Compound	Case	Functional	Remark	Result
the reaction Ni(Me-amd)2* → Ni(Me-amd)* + Me-amd* on Al/Ni-terminated NiAl(110) precovered with 5.5 C2H5 per nm²	1.64 nm² cell, Me-amd: N,N'-dimethylacetamidinate	harmonic transition-state theory on r²SCAN+rVV10//rev-vdW-DF2	the same calculation in rev-vdW-DF2 missed its lab check on clean surfaces' barriers; the barrier may be far too high, as the path may not begin at the reactant's lowest pose; counts from the reactant's rearranged layer; the top may be too high, as its layer is in a higher form than the reactant's; the search may have missed a lower arrangement of the layer; the barrier may be far too high, as the top wasn't joined to the reactant; getting through the layer probably has a higher barrier; no saddle, as the path falls straight to the products; may be too fast, as any rise to the separated fragments isn't counted	log10(reaction probability per collision from the gas) at 300 °C, site blocking by the layer ignored -8.8
InP (F-43m) with Ti on 3.12% of the In sites (6.1×10²⁰ cm⁻³)	periodic array of neutral dopants, at the undoped r2SCAN+rVV10 lattice, site symmetry -42m, no spin-orbit coupling	LAK on r²SCAN geometries	not checked against measurements; another form is close in energy, and other methods may prefer it	first moment of the majority-spin Ti d-derived conduction-band level, measured from the VBM 2.23 eV; bottom edge of the Ti d level (majority spin) in the CB relative to the VBM 1.95 eV; upper band edge of the majority-channel Ti d states in the conduction band relative to the VBM 3.07 eV; occupation of the majority-spin Ti d level in the conduction band 0.0 %; Ti-projected weight of the spin-majority Ti d states in the conduction band 57 %
the reaction Al(CH3)I2* → Al(CH3)I* + I* on Mo(110)	-	rev-vdW-DF2	this method missed its lab check	apparent activation barrier, referenced to the gas-phase reactant -4.00 eV
•Ge≡Si3 dangling-bond center close to the SiO₂/relaxed Si₀.₇₅Ge₀.₂₅(001) interface	0.5 Å into the Si0.75Ge0.25 from interface 2, total charge 0, reaction: Ge• + HF → Ge-F + H	r²SCAN+rVV10	one path at one site in one model; not checked against measurements	initial-state energy relative to the isolated neutral dangling bond and gas-phase HF -0.40 eV; energy at the top of the minimum-energy path relative to the unreacted neutral dangling bond and isolated HF 1.51 eV; energy change from the isolated neutral dangling bond and gaseous HF to the final state 1.14 eV; reaction energy at infinite separation of reactants and products 1.26 eV